Calculated properties

[ωB97M-V/SMD//B3LYP-D4] reaction in which H2SO5 oxidizes the Si-Si bond of the silicon model cluster SiF3-SiH3 in water, stepwise oxidation by 1 molar preassociated etchant with 3 added explicit waters (remark: this method missed its lab check): Gibbs free energy of association of the separated reactants into the reactant complex at 25 °C = 27.2 kJ/mol, ΔG(separated reactants → intermediate adduct) at 25 °C = 61.2 kJ/mol, ΔG‡ of TS2 for Si–O formation with Si–Si cleavage, O–O cleavage and H transfer at 25 °C, measured from the separated reactants = 73.1 kJ/mol, ΔG_PC relative to isolated reactants (T = 25 °C) = -516.4 kJ/mol
[LC-ωPBE-D3(BJ)/SMD//B3LYP-D4] Si-O scission by HF2⁻(aq) in Si(CH2Cl)(CH3)2-OSiH3 (silylated oxide/low-k cluster model), 3 added explicit waters, c(etchant) = 1 mol/L, along the associative path (remark: this method missed its lab check): Gibbs free energy of association of the separated reactants into the reactant complex at 25 °C = 31.4 kJ/mol, free energy of activation from the separated reactants to the first transition state at 25 °C (Si–F bond formation with 2 hydrogen transfers) = 82.9 kJ/mol, ΔG(separated reactants → intermediate adduct) at 25 °C = 79.4 kJ/mol, ΔG_PC relative to isolated reactants (T = 25 °C) = 38.4 kJ/mol
[ωB97M-V/SMD//B3LYP-D4] aqueous cleavage of the Si-H bond of SiH(NH2)2-H (a cluster model of hydrogen-rich nitride or polysilazane) by water, extra explicit H2O: 3, medium: pure water, mechanism: associative (remark: this method missed its lab check): Gibbs free energy of association of the separated reactants into the reactant complex at 25 °C = 16.4 kJ/mol, ΔG‡(TS1) vs. separated reactants (Si–O formation + H transfer, 25 °C) = 71.2 kJ/mol, ΔG for forming the first intermediate, an adduct, from the separate reactants at 25 °C = 53.8 kJ/mol, relative free energy at 25 °C of the adduct formed as the second intermediate, with the sum of the isolated reactants set to zero = -11.6 kJ/mol, Gibbs free energy of TS3 (2 H transfers) relative to the separated reactants at 25 °C = 22.3 kJ/mol, free energy of adduct intermediate IM3 with respect to the isolated reactants at 25 °C = -28.9 kJ/mol
[ωB97M-V/SMD//B3LYP-D4] aqueous cleavage of the Si-O bond of Si(OH)-O at a corner of the cube Si8O12, whose other corners bear H (a cluster model of SiO2) by water (helped by H3PO4), 3 added explicit waters, c(etchant) = 1 mol/L, along the associative path (remark: this method missed its lab check): Gibbs free energy of association of the separated reactants into the reactant complex at 25 °C = 11.6 kJ/mol, ΔG(separated reactants → intermediate adduct) at 25 °C = 89.8 kJ/mol, Gibbs free energy of TS2 (Si–O bond cleavage with H transfer) relative to the separated reactants at 25 °C = 96.0 kJ/mol, ΔG_PC relative to isolated reactants (T = 25 °C) = 26.7 kJ/mol
[ωB97M-V/C-PCM//B3LYP-D4] Hf–N bond breaking by OH⁻(aq) in the HfF3-NHHf(OH)3 cluster model of an oxidized Hf nitride surface, 3 more waters included explicitly, 1 mol dm⁻³ etchant, proceeds by hydrolysis (remark: this method missed its lab check; includes the metal's uptake of water; the metal may hold too few waters; forms with a further bridge, which can be much lower, were left out): Gibbs free energy of association of the separated reactants into the reactant complex at 25 °C = -330.7 kJ/mol, ΔG_TS relative to the free reactants for Hf–N bond scission at 25 °C = -228.8 kJ/mol, ΔG_PC relative to isolated reactants (T = 25 °C) = -327.5 kJ/mol
[r²SCAN-D4/SMD//B3LYP-D4] reaction of H3PO4(aq) with the low-k SiOCH model cluster Si(OSiH3)2(OH)-CH3 that cleaves the Si–C bond, direct mechanism with no adduct intermediate, 3 additional explicit waters, etchant concentration 1 mol/L (remark: this method missed its lab check): Gibbs free energy of association of the separated reactants into the reactant complex at 25 °C = 21.1 kJ/mol, G_TS − G_reactants (separated reactants) for Si-O formation with Si-C scission and 3 H transfers at 25 °C = 172.9 kJ/mol, ΔG_PC relative to isolated reactants (T = 25 °C) = -73.9 kJ/mol
[PBE0-D3(BJ)/SMD//B3LYP-D4] wet-etch cleavage of the Si-C bond of SiF3-CH2OH by HF2⁻ in water (cluster stand-in for an as-deposited or plasma-exposed low-k film), 3 added explicit waters, c(etchant) = 1 mol/L, along the associative path (remark: this method missed its lab check): Gibbs free energy of association of the separated reactants into the reactant complex at 25 °C = 25.5 kJ/mol, ΔG for forming the first intermediate, an adduct, from the separate reactants at 25 °C = -17.9 kJ/mol, Gibbs free energy of TS2 (Si–F bond formation with H transfer) relative to the separated reactants at 25 °C = 10.8 kJ/mol, relative free energy at 25 °C of the adduct formed as the second intermediate, with the sum of the isolated reactants set to zero = 3.3 kJ/mol, Gibbs energy of the third transition state relative to the separated reactants (Si-C breaking and H transfer, 25 °C) = 94.5 kJ/mol, ΔG_PC relative to isolated reactants (T = 25 °C) = -118.5 kJ/mol
[ωB97M-V/SMD//B3LYP-D4] aqueous cleavage of the Hf-O bond of Hf(OH)3-OZr(OH)3 (a cluster model of doped or mixed HfO2) by F⁻, pathway with the entering group first bound to the metal, at 1 M etchant with 3 more explicit waters (remark: this method missed its lab check; includes the metal's uptake of water; the metal may hold too few waters; forms with a further bridge, which can be much lower, were left out): Gibbs free energy of association of the separated reactants into the reactant complex at 25 °C = -59.3 kJ/mol, ΔG_TS1 relative to the sum of the isolated reactants (Hf–F bond making, T = 25 °C) = -39.0 kJ/mol, G_rel of the intermediate after coordination of a new non-water ligand to the metal and before bond cleavage (25 °C, reference: separated reactants) = -121.8 kJ/mol, relative free energy of TS2 at 25 °C (Hf-O cleavage, separated reactants taken as zero) = -65.1 kJ/mol
[ωB97M-V/SMD//B3LYP-D4] the aqueous oxidation of the Ge-Si bond of GeH3-SiH3 (a cluster model of SiGe) by peracetic acid with HF, 3 further explicit waters, etchant at 1 mol/L, its parts already together, one-step oxidation (remark: this method missed its lab check): Gibbs free energy of association of the separated reactants into the reactant complex at 25 °C = 27.3 kJ/mol, free-energy barrier relative to infinitely separated reactants, Ge-O forms, Si-O forms, Ge-Si breaks, O-O breaks, H transfer, 25 °C = 120.3 kJ/mol, ΔG_PC relative to isolated reactants (T = 25 °C) = -413.2 kJ/mol
[r²SCAN-D4/SMD//B3LYP-D4] scission of the Si-N bond of Si(NH2)3-NH2 (a Si3N4 model cluster) by HF2⁻ in aqueous solution, 4 added explicit waters, c(etchant) = 1 mol/L, along the associative path (remark: this method missed its lab check): Gibbs free energy of association of the separated reactants into the reactant complex at 25 °C = 0.1 kJ/mol, ΔG_TS1 relative to the sum of the isolated reactants (Si–F bond making, T = 25 °C) = 24.9 kJ/mol, ΔG(separated reactants → intermediate adduct) at 25 °C = -33.8 kJ/mol, relative free energy of TS2 at 25 °C (Si-N cleavage, separated reactants taken as zero) = -7.6 kJ/mol, ΔG_PC relative to isolated reactants (T = 25 °C) = -84.3 kJ/mol
[LC-ωPBE-D3(BJ)/SMD//B3LYP-D4] aqueous cleavage of the Si-O bond of Si(OH)3-OB(OH)3⁻ (a cluster model of borosilicate glass) by HF with H3PO4, associative mechanism, 3 additional explicit waters, preformed etchant complex at 1 mol/L (remark: this method missed its lab check): Gibbs free energy of association of the separated reactants into the reactant complex at 25 °C = -30.5 kJ/mol, ΔG_TS1 relative to the sum of the isolated reactants (Si–F bond making, T = 25 °C) = 29.5 kJ/mol, ΔG for forming the first intermediate, an adduct, from the separate reactants at 25 °C = 8.8 kJ/mol, relative free energy at 25 °C of the adduct formed as the second intermediate, with the sum of the isolated reactants set to zero = -6.4 kJ/mol, ΔG‡ for Si-O bond cleavage via TS3 measured from the separated reactants at 25 °C = 3.7 kJ/mol, ΔG_PC relative to isolated reactants (T = 25 °C) = -20.9 kJ/mol
[PBE0-D3(BJ)/SMD//B3LYP-D4] the aqueous cleavage of the Si-Ge bond of SiF3-Ge(GeH3)3 (a cluster model of SiGe) by HF2⁻, 3 further explicit waters, etchant at 1 mol/L, associative path (remark: this method missed its lab check): Gibbs free energy of association of the separated reactants into the reactant complex at 25 °C = 33.7 kJ/mol, ΔG for forming the first intermediate, an adduct, from the separate reactants at 25 °C = -3.2 kJ/mol, Gibbs free energy of TS2 (Si–F bond formation with H transfer) relative to the separated reactants at 25 °C = 19.9 kJ/mol, relative free energy at 25 °C of the adduct formed as the second intermediate, with the sum of the isolated reactants set to zero = -1.4 kJ/mol, Gibbs free energy of intermediate 3 (bond cleaved, new group on the central atom) relative to the separated reactants at 25 °C = -6.2 kJ/mol, ΔG_PC relative to isolated reactants (T = 25 °C) = -96.1 kJ/mol
[LC-ωPBE-D3(BJ)/SMD//B3LYP-D4] aqueous-phase hydrolysis of the Si-Ge linkage by water in the SiH2(GeH3)-GeH3 cluster representing SiGe, direct mechanism in pure water, no adduct, 4 extra explicit H2O (remark: this method missed its lab check): Gibbs free energy of association of the separated reactants into the reactant complex at 25 °C = 20.7 kJ/mol, ΔG‡(TS1) from separated reactants for Si–O formation, Si–Ge cleavage and H transfer at 25 °C = 138.0 kJ/mol, Gibbs energy with respect to the infinitely separated reactants of the intermediate with the bond cleaved and a new group attached to the centre at 25 °C = 114.8 kJ/mol, Gibbs free energy of TS2 (2 H transfers) relative to the separated reactants at 25 °C = 116.8 kJ/mol, ΔG_PC relative to isolated reactants (T = 25 °C) = -22.4 kJ/mol
[ωB97M-V/SMD//B3LYP-D4] the aqueous cleavage of the Si-O bond of Si(OH)2F-OSi(OH)3 (a cluster model of SiO2) by water, 1 further explicit water, in pure water, associative path (remark: this method missed its lab check): Gibbs free energy of association of the separated reactants into the reactant complex at 25 °C = 3.8 kJ/mol, ΔG_TS1 relative to the sum of the isolated reactants (Si–O bond making, T = 25 °C) = 39.1 kJ/mol, ΔG for forming the first intermediate, an adduct, from the separate reactants at 25 °C = 34.2 kJ/mol, Gibbs free energy of TS2 (2 H transfers) relative to the separated reactants at 25 °C = 76.3 kJ/mol, relative free energy at 25 °C of the adduct formed as the second intermediate, with the sum of the isolated reactants set to zero = 53.0 kJ/mol, ΔG_PC relative to isolated reactants (T = 25 °C) = 27.6 kJ/mol
[LC-ωPBE-D3(BJ)/SMD//B3LYP-D4] aqueous cleavage of the Al-N bond of AlF2(H2O)-NHAl(OH)2(H2O) (a cluster model of AlN) by H2O2 (keeping its O-O bond), pathway with the entering group first bound to the metal, at 1 M etchant with 3 more explicit waters (remark: this method missed its lab check; includes the metal's uptake of water; the metal may hold too few waters; forms with a further bridge, which can be much lower, were left out): Gibbs free energy of association of the separated reactants into the reactant complex at 25 °C = -15.8 kJ/mol, ΔG_TS1 relative to the sum of the isolated reactants (Al–O bond making, T = 25 °C) = 16.5 kJ/mol, G_rel of the intermediate after coordination of a new non-water ligand to the metal and before bond cleavage (25 °C, reference: separated reactants) = -8.2 kJ/mol, Gibbs free energy of TS2 (Al–N bond cleavage with H transfer) relative to the separated reactants at 25 °C = 48.8 kJ/mol, ΔG_PC relative to isolated reactants (T = 25 °C) = -46.5 kJ/mol
[ωB97M-V/SMD//B3LYP-D4] aqueous cleavage of the Ge-Si bond of GeH2-Si on an edge of a ten-atom cage cut from silicon and capped with H, as on a (100) face, with Si elsewhere (a cluster model of SiGe) by OH⁻, direct mechanism with no adduct intermediate, 3 additional explicit waters, etchant concentration 1 mol/L (remark: this method missed its lab check): Gibbs free energy of association of the separated reactants into the reactant complex at 25 °C = 30.1 kJ/mol, Gibbs energy with respect to the infinitely separated reactants of the intermediate with the bond cleaved and a new group attached to the centre at 25 °C = 82.5 kJ/mol, G_rel of the 2nd TS (H transfer, 25 °C, reference: reactants at infinite separation) = 116.3 kJ/mol, ΔG_PC relative to isolated reactants (T = 25 °C) = 46.7 kJ/mol
[ωB97M-V/C-PCM//B3LYP-D4] aqueous Ge-Si scission with the HF/H3O⁺ pair as the etchant (GeH2(SiH3)-SiH3 cluster for SiGe), 3 additional explicit solvent waters, etchant standard state 1 mol/L, etchant pieces together from the start, dissociative (remark: this method missed its lab check): Gibbs free energy of association of the separated reactants into the reactant complex at 25 °C = 42.0 kJ/mol, Gibbs energy of the first transition state relative to the separated reactants (Ge-Si breaks and 2 H transfers, 25 °C) = 190.4 kJ/mol, G_INT − ΣG(isolated reactants) at 25 °C for the bond-broken intermediate with the vacated site unoccupied = 136.5 kJ/mol, ΔG_PC relative to isolated reactants (T = 25 °C) = 18.0 kJ/mol
[ωB97M-V/SMD//B3LYP-D4] cleavage of the Si-C bond of Si(OH)3-CF3 by water in aqueous solution, with Si(OH)3-CF3 as a cluster model of a low-k film as made or after a plasma, extra explicit H2O: 3, medium: pure water, mechanism: associative (remark: this method missed its lab check): Gibbs free energy of association of the separated reactants into the reactant complex at 25 °C = 5.3 kJ/mol, ΔG_TS1 relative to the sum of the isolated reactants (Si–O bond making, T = 25 °C) = 22.4 kJ/mol, ΔG(separated reactants → intermediate adduct) at 25 °C = 17.7 kJ/mol, ΔG‡ of TS2 for Si–C cleavage with 2 H transfers at 25 °C, measured from the separated reactants = 91.7 kJ/mol, ΔG_PC relative to isolated reactants (T = 25 °C) = -103.1 kJ/mol
[LC-ωPBE-D3(BJ)/SMD//B3LYP-D4] aqueous-phase scission of the Si-O linkage by H2F3⁻ in the Si(CH3)(OH)2-OSi(OH)3 cluster representing an organosilicate low-κ dielectric, 3 added explicit waters, c(etchant) = 1 mol/L, along the associative path (remark: this method missed its lab check): Gibbs free energy of association of the separated reactants into the reactant complex at 25 °C = 4.9 kJ/mol, free energy of activation from the separated reactants to the first transition state at 25 °C (Si–F bond formation with 2 hydrogen transfers) = 67.1 kJ/mol, ΔG for forming the first intermediate, an adduct, from the separate reactants at 25 °C = 54.7 kJ/mol, relative free energy at 25 °C of the adduct formed as the second intermediate, with the sum of the isolated reactants set to zero = 51.1 kJ/mol, ΔG‡ for Si-O bond cleavage via TS3 measured from the separated reactants at 25 °C = 56.9 kJ/mol, ΔG_PC relative to isolated reactants (T = 25 °C) = 1.6 kJ/mol
[ωB97M-V/SMD//B3LYP-D4] the aqueous cleavage of the Si-Ge bond of SiH2(GeH3)-GeH3 (a cluster model of SiGe) by HF, 1 further explicit water, etchant at 1 mol/L, associative path (remark: this method missed its lab check): Gibbs free energy of association of the separated reactants into the reactant complex at 25 °C = 28.1 kJ/mol, ΔG(separated reactants → intermediate adduct) at 25 °C = 130.6 kJ/mol, Gibbs free energy of TS2 (Si–Ge bond cleavage with H transfer) relative to the separated reactants at 25 °C = 133.9 kJ/mol
[DLPNO-CCSD(T)/CBS//B3LYP-D4 plus ωB97M-V/SMD solvation] Si–Si scission by aqueous HF/H3O⁺ in SiHF2-SiH3 (Si cluster model), associative mechanism, 3 additional explicit waters, preformed etchant complex at 1 mol/L (remark: this method missed its lab check): Gibbs free energy of association of the separated reactants into the reactant complex at 25 °C = 37.4 kJ/mol, ΔG_TS1 relative to the sum of the isolated reactants (Si–F bond making, T = 25 °C) = 45.5 kJ/mol, ΔG(separated reactants → intermediate adduct) at 25 °C = 45.8 kJ/mol, Gibbs free energy of TS2 (Si–Si cleavage and H transfer) relative to the separated reactants at 25 °C = 119.5 kJ/mol, ΔG_PC relative to isolated reactants (T = 25 °C) = -91.0 kJ/mol
[ωB97M-V/SMD//B3LYP-D4] Si-O bond breaking by aqueous N(CH3)4⁺ OH⁻ etchant in the Si(CH3)(OH)2-OSi(OH)3 cluster model of low-k carbon-doped oxide, associative mechanism, 3 additional explicit waters, preformed etchant complex at 1 mol/L (remark: this method missed its lab check): Gibbs free energy of association of the separated reactants into the reactant complex at 25 °C = -32.1 kJ/mol, ΔG_TS1 relative to the sum of the isolated reactants (Si–O bond making, T = 25 °C) = 28.8 kJ/mol, ΔG(separated reactants → intermediate adduct) at 25 °C = 13.2 kJ/mol, relative free energy of TS2 at 25 °C (Si-O cleavage, separated reactants taken as zero) = 32.9 kJ/mol, ΔG_PC relative to isolated reactants (T = 25 °C) = -19.6 kJ/mol
[ωB97M-V/SMD//B3LYP-D4] Si–N bond cleavage in Si(CH3)(NH2)2-NHSiH3 (a cluster model of SiCN) by aqueous F⁻ in the presence of NH4⁺, associative mechanism, 3 additional explicit waters, preformed etchant complex at 1 mol/L (remark: this method missed its lab check): Gibbs free energy of association of the separated reactants into the reactant complex at 25 °C = 18.0 kJ/mol, ΔG_TS1 relative to the sum of the isolated reactants (Si–F bond making, T = 25 °C) = 38.4 kJ/mol, ΔG for forming the first intermediate, an adduct, from the separate reactants at 25 °C = -9.2 kJ/mol, relative free energy at 25 °C of the adduct formed as the second intermediate, with the sum of the isolated reactants set to zero = 54.1 kJ/mol, G_rel of the 3rd TS (H transfer, T = 25 °C, zero at separated reactants) = 55.8 kJ/mol, free energy of adduct intermediate IM3 with respect to the isolated reactants at 25 °C = 26.1 kJ/mol
[ωB97M-V/SMD//B3LYP-D4] breaking of the Nb-O bond in a cluster model of Nb2O5, NbO(OH)2-ONbO(OH)2, on reaction with HF in the aqueous phase, pathway with the entering group first bound to the metal, at 1 M etchant with 3 more explicit waters (remark: this method missed its lab check; includes the metal's uptake of water; the metal may hold too few waters; forms with a further bridge, which can be much lower, were left out): Gibbs free energy of association of the separated reactants into the reactant complex at 25 °C = -26.4 kJ/mol, ΔG‡(TS1) vs. separated reactants (Nb–F formation + H transfer, 25 °C) = -15.5 kJ/mol, G_rel of the intermediate after coordination of a new non-water ligand to the metal and before bond cleavage (25 °C, reference: separated reactants) = -67.5 kJ/mol, relative free energy of TS2 at 25 °C (Nb-O cleavage, separated reactants taken as zero) = -30.3 kJ/mol, ΔG_PC relative to isolated reactants (T = 25 °C) = -40.0 kJ/mol
[ωB97M-V/SMD//B3LYP-D4] the aqueous oxidation of the Si-H bond of Si(OH)-H on an edge of a ten-atom cage cut from silicon and capped with H, as on a (100) face (a cluster model of silicon) by H2O2 with NH3, 3 further explicit waters, etchant at 1 mol/L, its parts already together, multistep oxidation (remark: this method missed its lab check): Gibbs free energy of association of the separated reactants into the reactant complex at 25 °C = 18.1 kJ/mol, ΔG‡(TS1) vs. separated reactants (Si–O formation + H transfer, 25 °C) = 39.1 kJ/mol, ΔG(separated reactants → intermediate adduct) at 25 °C = 27.1 kJ/mol, ΔG_PC relative to isolated reactants (T = 25 °C) = -419.6 kJ/mol
[ωB97M-V/C-PCM//B3LYP-D4] scission of the Si-N bond of Si(OH)3-NHSi(NH2)3 (a Si3N4 model cluster) by OH⁻ in aqueous solution, 3 added explicit waters, c(etchant) = 1 mol/L, along the associative path (remark: this method missed its lab check): Gibbs free energy of association of the separated reactants into the reactant complex at 25 °C = 8.1 kJ/mol, ΔG_TS1 relative to the sum of the isolated reactants (Si–O bond making, T = 25 °C) = 43.7 kJ/mol, ΔG for forming the first intermediate, an adduct, from the separate reactants at 25 °C = 25.6 kJ/mol, G_rel of the 2nd TS (H transfer, 25 °C, reference: reactants at infinite separation) = 55.7 kJ/mol, relative free energy at 25 °C of the adduct formed as the second intermediate, with the sum of the isolated reactants set to zero = 35.9 kJ/mol, ΔG‡ for Si-N cleavage with H transfer via TS3 measured from the separated reactants at 25 °C = 35.5 kJ/mol
[LC-ωPBE-D3(BJ)/SMD//B3LYP-D4] the aqueous cleavage of the Ge-Si bond of Ge(SiH3)(OH)2-SiH3 (a cluster model of SiGe) by water, 6 further explicit waters, in pure water, direct path with no adduct (remark: this method missed its lab check): Gibbs free energy of association of the separated reactants into the reactant complex at 25 °C = 12.7 kJ/mol, ΔG‡(TS1) from separated reactants for Ge–O formation, Ge–Si cleavage and H transfer at 25 °C = 160.8 kJ/mol, Gibbs energy with respect to the infinitely separated reactants of the intermediate with the bond cleaved and a new group attached to the centre at 25 °C = 150.7 kJ/mol, ΔG_PC relative to isolated reactants (T = 25 °C) = -7.4 kJ/mol
[LC-ωPBE-D3(BJ)/SMD//B3LYP-D4] aqueous Si-Ge scission with the HF/H3O⁺ pair as the etchant (Si(GeH3)2(OH)-GeH3 cluster for SiGe), associative mechanism, 3 additional explicit waters, preformed etchant complex at 1 mol/L (remark: this method missed its lab check): Gibbs free energy of association of the separated reactants into the reactant complex at 25 °C = 17.0 kJ/mol, ΔG‡(TS1) vs. separated reactants (Si–F formation + H transfer, 25 °C) = 39.5 kJ/mol, ΔG for forming the first intermediate, an adduct, from the separate reactants at 25 °C = 35.0 kJ/mol, Gibbs free energy of TS2 (Si–Ge bond cleavage with H transfer) relative to the separated reactants at 25 °C = 127.2 kJ/mol, G_rel of intermediate 2 after bond scission and attachment of a new group to the center (25 °C, reference: separated reactants) = 107.9 kJ/mol, ΔG_PC relative to isolated reactants (T = 25 °C) = -65.7 kJ/mol
[LC-ωPBE-D3(BJ)/SMD//B3LYP-D4] wet-etch step cleaving the Si-H bond of SiH2(GeH3)-H (SiGe cluster model) with F⁻ and NH4⁺ in water, associative mechanism, 3 additional explicit waters, preformed etchant complex at 1 mol/L (remark: this method missed its lab check): Gibbs free energy of association of the separated reactants into the reactant complex at 25 °C = 32.3 kJ/mol, ΔG_TS1 relative to the sum of the isolated reactants (Si–F bond making, T = 25 °C) = 70.1 kJ/mol, ΔG(separated reactants → intermediate adduct) at 25 °C = 56.7 kJ/mol, ΔG(TS2, Si–H cleavage + H transfer) vs. separated reactants at 25 °C = 99.6 kJ/mol, ΔG_PC relative to isolated reactants (T = 25 °C) = -15.5 kJ/mol
[ωB97M-V/SMD//B3LYP-D4] the aqueous oxidation of the Si-Si bond of SiF3-Si(GeH3)3 (a cluster model of SiGe) by H2O2, 3 further explicit waters, etchant at 1 mol/L, multistep oxidation (remark: this method missed its lab check): Gibbs free energy of association of the separated reactants into the reactant complex at 25 °C = 33.3 kJ/mol, ΔG‡(TS1) vs. separated reactants (Si–O formation + H transfer, 25 °C) = 36.4 kJ/mol, ΔG(separated reactants → intermediate adduct) at 25 °C = 33.2 kJ/mol, Gibbs energy of the second transition state relative to the separated reactants (2 Si-O bonds form, Si-Si breaks, O-O breaks and H transfer, 25 °C) = 67.7 kJ/mol, ΔG_PC relative to isolated reactants (T = 25 °C) = -492.5 kJ/mol
[LC-ωPBE-D3(BJ)/SMD//B3LYP-D4] the aqueous cleavage of the Si-H bond of SiH2(GeH3)-H (a cluster model of SiGe) by NH2O⁻, 3 further explicit waters, etchant at 1 mol/L, associative path (remark: this method missed its lab check): Gibbs free energy of association of the separated reactants into the reactant complex at 25 °C = 28.7 kJ/mol, ΔG(separated reactants → intermediate adduct) at 25 °C = 16.5 kJ/mol, ΔG(TS2, Si–H cleavage + H transfer) vs. separated reactants at 25 °C = 74.5 kJ/mol, ΔG_PC relative to isolated reactants (T = 25 °C) = -48.1 kJ/mol
[ωB97M-V/C-PCM//B3LYP-D4] Si(NH2)2(OH)-N(SiH3)2 + NH4⁺/HF2⁻ reaction in water (Si–N cleavage, silicon nitride cluster model), associative mechanism, 3 additional explicit waters, preformed etchant complex at 1 mol/L (remark: this method missed its lab check): Gibbs free energy of association of the separated reactants into the reactant complex at 25 °C = 20.8 kJ/mol, ΔG_TS1 relative to the sum of the isolated reactants (Si–F bond making, T = 25 °C) = 40.5 kJ/mol, ΔG for forming the first intermediate, an adduct, from the separate reactants at 25 °C = -10.6 kJ/mol, Gibbs free energy of TS2 (2 H transfers) relative to the separated reactants at 25 °C = 33.0 kJ/mol, relative free energy at 25 °C of the adduct formed as the second intermediate, with the sum of the isolated reactants set to zero = -5.2 kJ/mol, ΔG‡ for Si-F bond formation via TS3 measured from the separated reactants at 25 °C = 24.2 kJ/mol